{"formula": "rhombohedral B4N3P", "sg": "No. 166", "case": "free-standing 2D crystal, 2-layer-thick film", "xc": "PBE+D3(BJ)", "energy of cleavage [J/m^2]": 0.31}